* O2 adsorbed on Si-terminated ZrSi2(021) (axes c < a < b): optB88-vdW//rev-vdW-DF2 (remark: the same calculation in rev-vdW-DF2 missed its lab check; some starts fell apart, so it may be short-lived) surface binding energy of the adsorbate, Eb (negative if bound) -2.99 eV, ΔEf [H2O(g)/H2(g) reference] 1.78 eV
* α-quartz silica [P3221, no. 154], Si-site Al (Al_{Si}), net spin 2 μB at charge +1 and 1 μB at charge 0: DFT (r2SCAN) (remark: one charge would lose its carrier to a band; depends on the cell's size) offset ΔQ of the potential energy curve minima for charge states +1 and 0 0.94 amu^½ Å, max. atomic displacement, +1/0 0.08 Å